We ran binary-encounter-Bethe (BEB) theory on Hartree-Fock orbitals with an ωB97M-V threshold on gaseous 1-C4F8 (name: octafluoro-1-butene) and found that its total electron-impact ionization cross section at the peak is 12.5 Å².

When gaseous HfI(NMe2) (name: (dimethylamido)iodohafnium) is calculated with binary-encounter-Bethe (BEB) theory on Hartree-Fock orbitals with an ωB97M-V threshold (remark: not checked against measurements; Hartree-Fock's electronic state may differ from DFT's), the total electron-impact ionization cross section at the peak is 17.9 Å² and the electron energy E_max at peak ionization cross section is 62 eV.

We ran binary-encounter-Bethe (BEB) theory on Hartree-Fock orbitals with an ωB97M-V threshold on gaseous HfHCl (name: chlorohydridohafnium) (remark: not checked against measurements; Hartree-Fock's electronic state may differ from DFT's; spin-contaminated) and found that its total electron-impact ionization cross section at the peak is 8.95 Å² and its electron energy E_max at peak ionization cross section is 60 eV.

When gaseous IrF3(NH2) (name: amidotrifluoroiridium) is calculated with binary-encounter-Bethe (BEB) theory on Hartree-Fock orbitals with an ωB97M-V threshold (remark: not checked against measurements; its ionization threshold is unsure; Hartree-Fock's electronic state may differ from DFT's), the total electron-impact ionization cross section at the peak is 9.37 Å² and the electron energy E_max at peak ionization cross section is 107 eV.

We ran binary-encounter-Bethe (BEB) theory on Hartree-Fock orbitals with an ωB97M-V threshold on gaseous Ru(allyl)Cl(CO)2 (name: (allyl)dicarbonylchlororuthenium) (remark: not checked against measurements; Hartree-Fock's electronic state may differ from DFT's) and found that its total electron-impact ionization cross section at the peak is 19.9 Å² and its electron energy E_max at peak ionization cross section is 82 eV.

We ran binary-encounter-Bethe (BEB) theory on Hartree-Fock orbitals with an ωB97M-V threshold on gaseous ReOBr (name: bromooxorhenium) (remark: not checked against measurements; Hartree-Fock's electronic state may differ from DFT's) and found that its total electron-impact ionization cross section at the peak is 9.71 Å² and its electron energy E_max at peak ionization cross section is 74 eV.

When gaseous PH2(NEt2) (name: (diethylamino)phosphine) is calculated with binary-encounter-Bethe (BEB) theory on Hartree-Fock orbitals with an ωB97M-V threshold (remark: not checked against measurements), the total electron-impact ionization cross section at the peak is 17.1 Å² and the electron energy E_max at peak ionization cross section is 72 eV.

We ran binary-encounter-Bethe (BEB) theory on Hartree-Fock orbitals with an ωB97M-V threshold on gaseous SiH2(C2H4) (name: (ethylene)dihydridosilicon) (remark: not checked against measurements) and found that its total electron-impact ionization cross section at the peak is 9.37 Å² and its electron energy E_max at peak ionization cross section is 66 eV.